DFT results

Task: estimate the r²SCAN result for an O atom (bonded to 1 Ga and 2 Zn; 2.79 Å from the defect) at an O vacancy (charge 0; the missing O was bonded to 2 Ga and 1 Zn; nearest metals Ga at 1.3 Å, Ga at 1.5 Å, Zn at 3.1 Å, Ga at 3.9 Å and In at 3.9 Å) in low-density a-InGaZnO₄ model with ρ = 5.24 g·cm⁻³ (remark: such values missed their lab check; a learned potential made the glass; the sign means little, as η is near 1).
Answer: quadrupole coupling C_Q of ¹⁷O -4.60 MHz and field-gradient asymmetry η 0.94

Task: estimate the harmonic transition-state theory on optB88-vdW//rev-vdW-DF2 result for the reaction (CH3)2NNH2* → N(CH3)2* + NH2* on Ru(0001) precovered with 1.9 (MeCp) per nm² (slab area 1.59 × 10⁻¹⁴ cm² per cell) (remark: the same calculation in rev-vdW-DF2 missed its lab check on clean surfaces' barriers; may be too fast, as any rise to the separated fragments isn't counted).
Answer: log10 of the forward rate constant in s⁻¹ (200 °C) 10.9, log10 of the forward rate constant in s⁻¹ (300 °C) 11.3 and log10 of the forward rate constant in s⁻¹ (400 °C) 11.6

Q: What does r2SCAN-D4//ωB97X-D3(BJ) give for the gas-phase proton-transfer reaction Ta(OH)I₄ + H₂O → Ta(OH)₂I₃ + HI (remark: the same calculation in ωB97M-V missed its lab check on activation energies)?
A: The activation enthalpy at 298 K (from separated reactants, singlet path) is -8.6 kJ/mol.

Task: estimate the rev-vdW-DF2//r2SCAN+rVV10 result for the reaction SiH2(g) + CH3* → CH2(SiH3)* (insertion in a surface bond) at a surface Si atom on 2×1-reconstructed 3C-SiC(001) surface, otherwise fully H-terminated (H on an adjacent Si, 1.52 nm² surface cell) (remark: not checked against measurements; a structure isn't fully relaxed).
Answer: transition-state energy (relative to the separated reactants) 0.25 eV

Task: estimate the r2SCAN+rVV10 result for adsorbed SiCl₂ on a bare monoclinic ZrO₂ (-111) surface (not dissociated, surface concentration 0.75E14 cm-2) (remark: not checked against measurements).
Answer: adsorption energy (negative if bound) -3.07 eV

Q: What does harmonic transition-state theory on rev-vdW-DF2 give for the surface reaction CHOH_ads → HCO_ads + H_ads on Ti₅Si₃(0001), Si/Ti termination (remark: this method missed its lab check on barriers; the program warned about an electronic state)?
A: The log10 of the forward rate constant in s⁻¹ (200 °C) is 9.0, the log10 of the forward rate constant in s⁻¹ (300 °C) is 9.8, the log10 of the forward rate constant in s⁻¹ (400 °C) is 10.3 and the log10 of the backward rate constant in s⁻¹ (300 °C, per site at unit coverages) is -11.3.

Q: What does r2SCAN on r2SCAN+rVV10 geometries give for a surface O atom (bonded to 2 Si, and to Sr of the adsorbate; 1.8 Å below the adsorbate-free surface's top heavy atom) beside reacted Sr(C5Me5)2 (split into C10H15Sr (on O) and C10H16 (with H from the slab, with no bond to the surface)) on hydroxylated α-cristobalite SiO₂(101) (single silanols, 4.9 OH/nm²) (at a coverage of 0.61/nm²) (remark: other products may be lower)?
A: The Bader charge of O (ground state) is -1.63 e and the Bader charge of O (with the core hole, counting its charge) is -0.91 e.

Task: estimate the HSE06 result for C interstitial near the nitrided SiO₂/4H-SiC interface on the polar (0001) and (000-1) faces (0.6 Å into the amorphous SiO2 from interface 2, the C face, (000-1), of 4H-SiC against nitrided SiO2, bonded to 1 C + 1 O at charge +2, bonded to 1 C + 1 O + 1 Si at charge -2) (remark: one site in one model; one charge is only metastable; includes a wider rearrangement of the stack; the defect moves or rebonds away from this site; this method missed its lab check).
Answer: transition level above valence band of 4H-SiC (0/-1) 3.18 eV, transition level below conduction band of 4H-SiC (0/-1) -0.05 eV, transition level above valence band of amorphous SiO2 (0/-1) 5.46 eV, transition level below conduction band of amorphous SiO2 (0/-1) 2.01 eV, transition level above valence band of 4H-SiC (-1/-2) 4.25 eV and transition level below conduction band of 4H-SiC (-1/-2) -1.12 eV

Q: What does PBEsol ΔSCF on r2SCAN geometries give for a germanium–germanium defect pair (Ge(Al)–Ge(Al)) in wurtzite aluminum nitride (charge 0, atom: Ge with 4 N at 1.81 to 1.89 Å, part of the defect) (remark: such values missed their lab check)?
A: The core-level Ge 2p binding-energy shift (relative to Ge on Al's site at charge +1) is -0.75 eV.

Q: What does harmonic transition-state theory on r2SCAN+rVV10//rev-vdW-DF2 give for the reaction NiCl2* + SiH3* → NiCl* + SiH3Cl* on Ni/Si-terminated NiSi(010) (axes b < a < c) (remark: the same calculation in rev-vdW-DF2 missed its lab check on barriers; a pose with a barely broken bond is lower)?
A: The log10 of the forward rate constant in s⁻¹ (200 °C, per site at unit coverages) is 8.5, the log10 of the forward rate constant in s⁻¹ (300 °C, per site at unit coverages) is 9.0 and the log10 of the forward rate constant in s⁻¹ (400 °C, per site at unit coverages) is 9.5.

Task: estimate the ωB97M-V/SMD//B3LYP-D4 result for the CH₃C(O)OOH + Si(OH)₃(SiH₂SiH₃) reaction yielding CH₃COOH + Si(OH)₃(OSiH₂SiH₃) in water (1 M undissociated species in pure water, implicit solvent only) (remark: checked against only a few measurements).
Answer: Gibbs energy of reaction at 25 °C -537.2 kJ/mol and electronic energy of reaction -547.0 kJ/mol

Task: estimate the PW6B95-D3(BJ)//ωB97X-D3(BJ) result for the formation of IrH₂Cl(PF₃)₃ from IrH(PF₃)₃ and HCl by gas-phase oxidative addition (remark: the same calculation in ωB97M-V missed its lab check on activation energies).
Answer: activation enthalpy at 298 K (from separated reactants, singlet path) 5.7 kJ/mol

Q: What does HSE06 give for Co on B's site in BN (space group F-43m) (charge 0, spin 1, about Cs symmetry, nucleus: Co with 4 N at 1.77 to 1.79 Å, part of the defect and with the most spin) (remark: not checked against measurements; the sign means little, as η is near 1)?
A: The quadrupole coupling eQVzz/h of ⁵⁹Co is -53.3 MHz and the field-gradient asymmetry η is 0.96.

Task: estimate the LAK on r2SCAN geometries result for an O atom (bonded to 2 Ga and 1 Zn; 2.93 Å from the defect) at an O vacancy (charge 0; the missing O was bonded to 3 Ga; nearest metals Ga at 1.5 Å, Ga at 1.5 Å, Ga at 2.4 Å, Ga at 2.9 Å and Ga at 3.3 Å) in amorphous Ga-Zn oxide (Ga:Zn = 5:1) (remark: such values missed their lab check; a learned potential made the glass).
Answer: quadrupole coupling C_Q of ¹⁷O 4.20 MHz

Q: What does r²SCAN give for substitutional chromium on the lanthanum site in A-lanthanum oxide (spin magnetic moments of 1 and 0 μB in charge states +4 and +3, respectively) (remark: one charge would lose its carrier to a band; such energies were too low in their lab check)?
A: The vertical emission energy if radiative (electron capture at charge +4) is 3.77 eV.

Task: estimate the optB88-vdW//rev-vdW-DF2 result for SiH₂ adsorbed on the Si-terminated Mo₃Si(110) surface precovered with 14.8 Si atoms/nm² (slab area 1.35 × 10⁻¹⁴ cm² per cell) (remark: the same calculation in rev-vdW-DF2 missed its lab check on clean surfaces; the surface itself rearranges; an adsorbed state may be short-lived; the layer has a lower arrangement that the search missed).
Answer: formation energy (against SiH4(g) and H2(g)) -0.91 eV and change in adsorption energy from the clean surface (positive if weaker) -0.05 eV

Task: estimate the HISS result for a lithium–magnesium defect pair (Li(Ga)–Mg(Ga)) in wurtzite gallium nitride (space group P6₃mc) (spin magnetic moments of 2 and 1 μB in charge states +1 and 0, respectively) (remark: the same atoms are lower as another defect; such values missed their lab check).
Answer: vertical emission energy if radiative (electron capture at charge +1) 1.96 eV and vertical photoionization energy (hole release from charge +1) 2.10 eV

Q: What does ωB97M-V//ωB97X-D3(BJ) give for the reactant complex of the gas-phase oxidative addition TaHCp2 + HF → TaH2Cp2F (in the S = 1 spin state) (remark: not checked against measurements; strong spin-orbit coupling is left out)?
A: The enthalpy at 298 K relative to the separated reactants is -36.9 kJ/mol.

Task: estimate the DD-PBE0 on r2SCAN geometries result for an added Ni atom in a-GeO₂ (q = 0, mean over supercells) (remark: not checked against measurements; a learned potential made the glass; charge or spin leaves the guest in some cells; an electronic state is unsure).
Answer: barrier to migrate 10 Å from its lowest site 2.99 eV

Task: estimate the r²SCAN result for an O atom (bonded to 3 In and 1 Ga; 3.03 Å from the defect) at an O vacancy holding two H (charge 0; as two H on metals; the missing O was bonded to 4 In; nearest metals In at 2.2 Å, In at 2.2 Å, In at 2.2 Å, In at 2.4 Å and In at 3.7 Å) in amorphous indium gallium oxide with an atomic In:Ga ratio of 3:1 (remark: not checked against measurements; a learned potential made the glass; with the core hole its sign may differ).
Answer: initial-state O 1s binding-energy shift (relative to its element's mean in the defect-free film) 0.40 eV and initial-state O 1s binding-energy shift (relative to the same atom without the defect) -0.04 eV

Q: What does HSE06 ΔSCF on r2SCAN geometries give for a hydroxyl's O at an O vacancy holding two H (charge +2) in am-In₂O₃ (remark: a learned potential made the glass; without the cell's charged background, about 0.2 eV higher per unit of positive charge)?
A: The core-level O 1s binding-energy shift (relative to its element's mean in the defect-free film, mean over 7 sites) is 1.99 eV, the core-level O 1s binding-energy shift (relative to its element's mean in the defect-free film, lowest of 7 sites) is 1.48 eV and the core-level O 1s binding-energy shift (relative to its element's mean in the defect-free film, highest of 7 sites) is 2.68 eV.

Task: estimate the ωB97X-D3(BJ) result for gaseous CrCp(NH2) (name: amido(cyclopentadienyl)chromium).
Answer: shortest Cr-C distance (center to ligand) 2.295 Å, longest Cr-C distance (center to ligand) 2.332 Å, Cr-N distance 1.879 Å and Cp-Cr-N angle 180 degrees

Task: estimate the HSE06+D3(BJ) result for a Mo vacancy near the interface of amorphous HfO₂ on monolayer MoS₂ (interface 2, 3.1 Å into the single-layer MoS₂, bonded to 6 S) (remark: one site in one model; the carrier is trapped on other atoms nearby; not converged with the cell's size; this method missed its lab check).
Answer: vertical level above valence band of monolayer MoS2 (charge -1 to -2) 1.68 eV, relaxation energy after the vertical transition (charge -1 to -2) 0.23 eV, vertical level above valence band of monolayer MoS2 (charge -2 to -1) 1.24 eV, relaxation energy after the vertical transition (charge -2 to -1) 0.22 eV and mass-weighted displacement ΔQ between the charge states (-1/-2) 1.9 amu^½ Å

Task: estimate the TASK result for a near-interface oxygen vacancy in the a-Al₂O₃/ZnO(11-20) stack (distance to interface 2 = 3.5 Å, in a-Al₂O₃, Al coordination number 3) (remark: one site in one model; shallow levels aren't counted; a nearby site is lower; a lower state of another sort isn't counted; a lower structure may be missing).
Answer: stable charge with the Fermi level at the VBM of ZnO 2 e and stable charge with the Fermi level at the CBM of ZnO 1 e

Q: What does rev-vdW-DF2 give for the reaction Ni(acac)2(g) + 8 O2(g) → Ni(s) + 10 CO2(g) + 7 H2(g) (acac: acetylacetonate) (remark: this method missed its lab check, putting depositions too far uphill)?
A: The electronic reaction energy is -30.12 eV, the reaction free energy with each gas at 1 bar (200 °C) is -35.82 eV, the reaction free energy with each gas at 1 bar (300 °C) is -36.76 eV and the reaction free energy with each gas at 1 bar (400 °C) is -37.72 eV.

Q: What does LDA give for Y-W co-doped m-ZrO₂ (P21/c), 6.25 cat% Y and 3.12 cat% W (zero stress, one Zr₂₉Y₂WO₆₄ special quasirandom structure (SQS))?
A: The mean static permittivity (at fixed strain) is 19.9, the lowest principal static permittivity (at fixed strain) is 16.1, the middle principal static permittivity (at fixed strain) is 20.8 and the highest principal static permittivity (at fixed strain) is 22.9.

Q: What does HSE06 on r2SCAN geometries give for a Ga atom (bonded to 4 O; 3.26 Å from the defect) at an O vacancy (charge 0; the missing O was bonded to 1 Ga and 2 Zn; nearest metals Ga at 1.4 Å, Zn at 1.5 Å, Zn at 1.8 Å, Ga at 3.3 Å and Ga at 3.4 Å) in amorphous gallium zinc oxide with an atomic Ga:Zn ratio of 1:1 (remark: such values missed their lab check; a learned potential made the glass)?
A: The quadrupole coupling C_Q of ⁷¹Ga is 23.5 MHz.

Q: What does r2SCAN+rVV10//rev-vdW-DF2 give for the reaction Rh(CO)* → Rh* + CO* on Rh(100) (remark: the same calculation in rev-vdW-DF2 missed its lab check)?
A: The activation barrier from the adsorbed reactant is 0.24 eV.

Task: estimate the RPBE//r2SCAN+rVV10 result for the reaction Sn* + 4 F* + 2 H2O(g) → Sn vacancy + SnF2(OH)2(g) + 2 HF(g) at a top Sn atom (originally bonded to 6 F) on (001) SnF₄ (periodic surface cell, 1.65 nm² in area) (remark: r2SCAN+rVV10 missed its lab check on which materials etch).
Answer: overall reaction energy per atom removed 1.95 eV

Q: What does HSE06-D3(BJ)//r2SCAN+rVV10 give for the reaction Ta-N-H* + BCl3 → Ta-N-BCl2* + HCl (next cycle's ligand exchange; following N-H* + TaCl5 → N-TaCl4* + HCl and then N-TaCl4* + NH3 → N-TaCl3(NH2)* + HCl and then N-TaCl3(NH2)* + NH3 → N-TaCl2(NH2)2* + HCl and then N-TaCl2(NH2)2* + NH3 → N-TaCl(NH2)3* + HCl and then N-TaCl(NH2)3* + NH3 → N-Ta(NH2)4* + HCl; the grafted Ta is bonded to one NH of the surface) on β-Si₃N₄(0001) terminated with 6.0 NH₂ and 6.0 NH groups per nm² (simulation box cross-sectional area: 1.50 nm2)?
A: The theoretical gap of the thin slab with its surface states (before the step) is 4.11 eV, the highest occupied level of the slab (before the step, relative to vacuum) is -4.96 eV, the lowest unoccupied level of the slab (before the step, relative to vacuum) is -0.85 eV, the theoretical gap of the thin slab with its surface states (after the step, with any gaseous product gone) is 3.79 eV, the highest occupied level of the slab (after the step, with any gaseous product gone, relative to vacuum) is -5.54 eV and the lowest unoccupied level of the slab (after the step, with any gaseous product gone, relative to vacuum) is -1.75 eV.

Task: estimate the HSE06 on r2SCAN geometries result for a Ga atom (neighbours O at 1.93, 1.99, 2.03 and 2.05 Å; H at 1.82 Å; nearest metal Ga at 2.97 Å; 1.67 Å from the defect) at an O vacancy holding one H (charge 0; as H on metal; the missing O was bonded to 2 Ga; nearest metals Ga at 1.7 Å, Ga at 2.1 Å, Ga at 2.7 Å, Zn at 2.8 Å and Zn at 3.1 Å) in amorphous indium gallium zinc oxide with an atomic ratio of In:Ga:Zn = 1:4:1 (remark: not checked against measurements; a learned potential made the glass; it may ionize in a larger cell; this method's Ga and In couplings were 30 to 70% too small in two measured radicals; the isotropic part lacks core polarization; this form is never the stable one in HSE06).
Answer: isotropic ⁶⁹Ga hyperfine coupling 851 MHz, principal ⁶⁹Ga hyperfine value (smallest in size) 813 MHz, principal ⁶⁹Ga hyperfine value (middle in size) 820 MHz and principal ⁶⁹Ga hyperfine value (largest in size) 921 MHz

Q: What does PBE0-D3(BJ)/SMD//B3LYP-D4 with 12 explicit outer waters give for the aqueous equilibrium [MoO(OH)3(H2O)] + C6H6O2 ⇌ [MoO(C6H4O2)(OH)(H2O)2] + H2O (ligand, in any protonation state: catecholate) (remark: not checked against measurements, and ωB97M-V/SMD's mean absolute error on binding constants is 2.5 log units)?
A: The log10 of the equilibrium constant at 25 °C is 3.4.